Simulation summary

Calculations on CuAgC4N6 [Amm2] with r²SCAN0 yield a calculated E_gap of 4.63 eV.